Relaxed structures from a DFT study of Mg on Zn's site next to a vacancy of In in InGaZnO4 (P2/m)

They can include metastable forms and reference structures, such as a clean host or a free molecule. Learned potentials proposed many of the starting structures, and made any amorphous part.

A periodic cell (Ga24In23MgO96Zn23, charge -2, net moment 1 μB), relaxed in HSE06:
167
Lattice="-6.6269 -7.6318 8.5523 -6.6422 7.5823 -8.6074 -3.3892 -9.5682 -8.6349" pbc="T T T"
O -9.966 -1.946 -14.991
O -13.343 -5.81 -12.825
O -6.719 -5.792 -12.796
O -8.366 -2.926 -12.812
O -10.001 -0.08 -12.812
O -10.009 -5.784 -12.703
O -11.648 -2.924 -12.701
O -8.33 2.807 -12.683
In -8.352 -4.851 -11.704
In -11.681 -4.848 -11.709
In -10.005 -1.98 -11.687
In -6.69 -1.97 -11.695
In -8.326 0.9 -11.684
O -11.706 -6.762 -10.702
O -6.722 -3.878 -10.683
O -8.354 -1.027 -10.69
O -8.363 -6.727 -10.565
O -10 -3.89 -10.584
Zn -11.676 -6.749 -8.719
Zn -5.046 -6.707 -8.672
Zn -6.692 -3.861 -8.702
Zn -8.332 -1.011 -8.702
Ga -8.362 -6.739 -8.64
Ga -10.013 -3.886 -8.64
Ga -11.655 -1.029 -8.63
Ga -5.044 -0.997 -8.618
Ga -6.684 1.863 -8.618
O -10.036 -2.009 -8.464
O -13.398 -7.741 -8.431
O -8.4 -4.854 -8.409
O -11.599 -4.815 -8.352
O -9.96 -7.656 -8.311
O -6.757 -7.696 -8.343
O -4.992 -4.764 -8.279
O -6.63 -1.93 -8.303
O -8.27 0.92 -8.303
O -6.712 3.735 -8.336
O -13.368 -9.622 -6.453
O -15.013 -6.765 -6.473
O -10.049 -3.879 -6.466
O -11.657 -1.026 -6.546
O -5.047 -1.014 -6.451
O -6.757 -9.601 -6.425
O -11.601 -6.689 -6.373
O -8.406 -6.728 -6.431
O -13.252 -3.862 -6.443
O -3.401 -3.85 -6.443
O -6.696 1.822 -6.433
O -9.895 1.878 -6.352
O -8.356 4.686 -6.41
O -9.965 -9.542 -6.338
O -4.968 -6.646 -6.296
O -6.612 -3.805 -6.31
O -8.256 -0.974 -6.33
O -4.916 4.755 -6.288
Ga -14.969 -10.556 -6.208
Ga -8.352 -10.532 -6.158
Ga -9.993 -7.66 -6.151
Zn -11.674 -10.561 -6.101
Zn -5.048 -10.527 -6.09
Zn -13.314 -7.687 -6.105
Zn -6.693 -7.657 -6.084
Ga -3.352 -7.634 -6.149
Ga -11.644 -4.809 -6.146
Zn -8.341 -4.796 -6.064
Ga -4.996 -4.77 -6.111
Ga -6.641 -1.929 -6.11
Ga -8.291 0.911 -6.127
Zn -6.645 3.768 -6.065
Zn -9.991 -1.948 -6.039
Zn -4.993 0.921 -6.032
O -13.077 -2.069 -4.311
O -8.359 -10.538 -4.21
O -10.008 -7.668 -4.209
O -11.652 -4.827 -4.221
O -4.989 -4.767 -4.168
O -3.486 -2.002 -4.186
O -6.634 -1.921 -4.169
O -8.302 0.915 -4.193
O -9.989 -13.401 -4.079
O -11.641 -10.551 -4.111
O -13.28 -7.677 -4.116
O -6.664 -7.643 -4.086
O -8.311 -4.774 -4.077
O -9.957 -1.926 -4.07
O -11.576 0.927 -4.126
O -4.985 0.928 -4.063
In -11.676 -12.483 -3.118
In -8.357 -12.452 -3.093
In -10.006 -9.583 -3.114
In -6.684 -9.572 -3.099
In -11.658 -6.701 -3.094
In -8.336 -6.7 -3.086
In -5.013 -6.706 -3.087
In -13.35 -3.775 -3.107
In -10.007 -3.84 -3.086
In -6.659 -3.832 -3.065
In -11.723 -0.994 -3.079
In -8.33 -0.985 -3.074
In -9.977 1.847 -3.066
In -6.636 1.877 -3.058
In -3.309 -3.857 -2.963
In -5.002 -0.933 -2.953
In -3.271 1.794 -3.041
O -11.714 -14.353 -2.078
O -6.708 -11.487 -2.098
O -8.362 -8.631 -2.107
O -10.005 -5.768 -2.089
O -3.373 -5.806 -2.057
O -11.653 -2.937 -2.062
O -8.33 -14.315 -1.974
O -10.013 -11.477 -1.982
O -11.653 -8.636 -1.997
O -5.014 -8.614 -1.977
O -13.301 -5.768 -1.997
O -6.658 -5.742 -1.974
O -8.311 -2.889 -1.958
O -5.008 -2.888 -2.047
O -6.719 -0.027 -2.033
O -1.716 -3.083 -1.864
O -9.93 -0.04 -1.948
O -3.541 0.064 -1.846
Ga -8.372 -14.347 -0.057
Ga -10.016 -11.493 -0.056
Zn -6.676 -11.477 -0.1
Zn -8.3 -8.6 -0.123
Zn -9.979 -5.756 -0.093
Zn -3.335 -5.739 -0.068
Zn -11.626 -2.906 -0.1
Zn -6.647 -0.026 -0.055
Ga -6.667 -5.753 -0.017
Ga -8.321 -2.903 -0.017
Zn -5.003 -2.886 -0.049
Ga -1.705 -2.878 -0.016
Ga -9.975 -0.055 -0.033
Ga -3.351 -0.031 -0.001
Mg -0.009 -0.002 0.003
O -11.707 -6.756 0.132
O -5.052 -6.726 0.139
O -8.411 -12.462 0.156
O -10.043 -9.596 0.156
O -6.615 -9.535 0.245
O -8.268 -6.674 0.241
O -6.714 -3.867 0.157
O -8.361 -1.026 0.222
O -1.741 -1 0.246
O -9.971 -15.24 0.312
O -9.915 -3.814 0.283
O -11.549 -0.981 0.339
O -3.312 -3.806 0.357
O -4.959 -0.961 0.376
O -6.666 -5.764 2.071
O -8.219 -8.554 2.217
O -9.922 -5.728 2.173
O -8.332 -2.937 2.161
O -4.934 -2.853 2.304
Zn -9.921 -9.526 2.359
Zn -8.322 -12.412 2.507
Ga -6.608 -9.546 2.464
Ga -8.275 -6.668 2.479
Zn -4.977 -6.687 2.529
Ga -9.938 -3.855 2.461
Ga -3.31 -3.819 2.474
Zn -6.637 -3.86 2.587
O -8.283 -6.46 4.31
In -6.672 -5.821 5.537
O -6.41 -7.508 6.672

A periodic cell (Ga24In23MgO96Zn23, charge -3), relaxed in HSE06:
167
Lattice="-6.6269 -7.6318 8.5523 -6.6422 7.5823 -8.6074 -3.3892 -9.5682 -8.6349" pbc="T T T"
O -9.96 -1.951 -14.991
O -13.337 -5.811 -12.818
O -6.713 -5.792 -12.787
O -8.362 -2.92 -12.807
O -10.001 -0.078 -12.819
O -10.004 -5.79 -12.702
O -11.645 -2.922 -12.697
O -8.306 2.808 -12.705
In -11.674 -4.853 -11.71
In -8.35 -4.853 -11.704
In -10.004 -1.971 -11.688
In -6.691 -1.961 -11.673
In -8.335 0.926 -11.685
O -11.692 -6.772 -10.704
O -6.728 -3.879 -10.679
O -8.365 -1.008 -10.691
O -8.362 -6.722 -10.563
O -9.999 -3.887 -10.587
Zn -11.666 -6.757 -8.72
Zn -5.045 -6.714 -8.666
Zn -13.313 -3.896 -8.707
Zn -6.699 -3.863 -8.694
Zn -8.34 -0.998 -8.699
Ga -8.365 -6.745 -8.641
Ga -10.014 -3.886 -8.643
Ga -5.043 -1.002 -8.584
Ga -6.686 1.868 -8.618
O -10.043 -2.011 -8.471
O -13.389 -7.745 -8.433
O -8.41 -4.861 -8.409
O -11.595 -4.823 -8.357
O -9.956 -7.676 -8.315
O -6.761 -7.692 -8.322
O -5.002 -4.773 -8.298
O -6.648 -1.93 -8.326
O -8.284 0.941 -8.318
O -6.701 3.738 -8.313
O -11.662 -1.023 -6.552
O -13.359 -9.623 -6.451
O -15.007 -6.772 -6.481
O -13.245 -3.86 -6.452
O -10.052 -3.876 -6.466
O -3.402 -3.876 -6.485
O -5.071 -1.008 -6.492
O -6.756 -9.603 -6.41
O -11.597 -6.691 -6.372
O -8.415 -6.729 -6.424
O -8.271 -0.966 -6.358
O -6.703 1.818 -6.436
O -8.352 4.687 -6.395
O -9.966 -9.542 -6.315
O -4.966 -6.657 -6.317
O -6.621 -3.809 -6.342
O -9.898 1.88 -6.336
O -4.911 4.757 -6.274
Ga -14.961 -10.556 -6.201
Ga -3.349 -7.636 -6.153
Zn -11.666 -10.558 -6.084
Ga -8.354 -10.534 -6.147
Zn -5.047 -10.526 -6.086
Zn -13.311 -7.688 -6.095
Ga -9.994 -7.667 -6.136
Zn -6.695 -7.655 -6.08
Ga -11.642 -4.809 -6.14
Zn -8.344 -4.796 -6.061
Ga -5.002 -4.775 -6.116
Ga -6.652 -1.93 -6.114
Ga -8.299 0.913 -6.128
Zn -6.642 3.763 -6.063
Zn -9.997 -1.945 -6.036
Zn -3.326 -1.916 -6.011
Zn -4.993 0.916 -6.044
O -13.051 -2.075 -4.317
O -8.359 -10.535 -4.196
O -10.011 -7.67 -4.194
O -11.648 -4.831 -4.219
O -5.037 -4.806 -4.195
O -6.695 -1.941 -4.195
O -8.298 0.911 -4.195
O -9.988 -13.402 -4.074
O -11.642 -10.547 -4.093
O -13.284 -7.673 -4.11
O -6.667 -7.646 -4.083
O -8.317 -4.78 -4.077
O -3.546 -2.037 -4.144
O -9.956 -1.925 -4.07
O -11.57 0.924 -4.123
O -4.972 0.946 -4.082
In -11.673 -12.484 -3.102
In -8.355 -12.452 -3.089
In -10.007 -9.584 -3.082
In -6.684 -9.568 -3.09
In -11.66 -6.702 -3.081
In -8.335 -6.702 -3.074
In -5.013 -6.688 -3.092
In -13.356 -3.769 -3.105
In -10.005 -3.841 -3.085
In -6.655 -3.83 -3.073
In -3.313 -3.762 -3.051
In -11.712 -0.996 -3.079
In -8.311 -0.994 -3.074
In -9.966 1.843 -3.071
In -6.617 1.856 -3.06
In -4.922 -0.984 -3.039
In -3.266 1.782 -3.038
O -11.709 -14.361 -2.073
O -6.698 -11.49 -2.097
O -8.358 -8.63 -2.091
O -10.006 -5.764 -2.082
O -3.379 -5.751 -2.096
O -11.65 -2.938 -2.059
O -6.672 -0.058 -2.068
O -8.321 -14.322 -1.977
O -10.008 -11.488 -1.972
O -11.658 -8.63 -1.985
O -5.01 -8.602 -1.981
O -13.298 -5.765 -1.995
O -6.669 -5.746 -1.966
O -5.053 -2.914 -2.014
O -8.321 -2.898 -1.95
O -9.916 -0.043 -1.947
O -1.703 -3.134 -1.834
O -3.577 0.096 -1.816
Ga -8.365 -14.351 -0.059
Zn -8.324 -8.614 -0.086
Zn -9.978 -5.755 -0.086
Zn -3.338 -5.71 -0.118
Zn -11.622 -2.907 -0.099
Zn -5.01 -2.889 -0.056
Zn -6.624 -0.04 -0.099
Ga -10.017 -11.49 -0.025
Ga -5.015 -8.605 -0.026
Ga -6.669 -5.756 -0.015
Ga -8.32 -2.903 -0.016
Ga -1.705 -2.883 -0.009
Ga -9.963 -0.058 -0.032
Ga -3.358 -0.03 0.008
Mg -0.006 -0.009 0.003
O -8.4 -12.469 0.145
O -10.05 -9.602 0.141
O -11.708 -6.745 0.128
O -5.043 -6.717 0.132
O -6.611 -9.535 0.234
O -8.269 -6.676 0.245
O -6.724 -3.873 0.192
O -8.346 -1.024 0.219
O -9.963 -15.248 0.305
O -9.913 -3.811 0.294
O -11.54 -0.982 0.341
O -1.742 -1.001 0.252
O -3.316 -3.8 0.388
O -4.959 -0.968 0.408
O -6.664 -5.777 2.076
O -8.229 -8.566 2.202
O -9.917 -5.727 2.174
O -8.334 -2.93 2.176
O -4.937 -2.855 2.331
Zn -8.321 -12.412 2.493
Ga -6.617 -9.543 2.463
Ga -8.276 -6.684 2.481
Zn -4.972 -6.686 2.528
Ga -9.933 -3.857 2.471
Ga -3.311 -3.818 2.476
Zn -6.641 -3.868 2.586
O -8.273 -6.448 4.308
In -6.666 -5.822 5.539
O -6.401 -7.513 6.673
